First-principles data

[HSE06+D3(BJ)] Hf₄Ta₄Se₃S (I4mm, no. 107): DOS within ~0.4 eV of E_F = 0.374 states/eV per atom
[vdW-DF3-opt2] Ca2CdCuGa6 (C222): DOS within ~0.4 eV of E_F = 0.290 states/eV per atom
[optPBE-vdW] tetragonal manganese mononitride: DOS within ~0.4 eV of E_F = 0.497 states/eV per atom, maximum local spin moment = 3.091 Bohr magnetons [measured: MnN (θ, tetragonally distorted rocksalt, I4/mmm): ordered moment = 3.3 μB (for Mn, 298 K, neutron powder diffraction)]
[DFT-LDA] V₃GaN (Cmcm, no. 63): DOS within ~0.4 eV of E_F = 0.796 states/eV per atom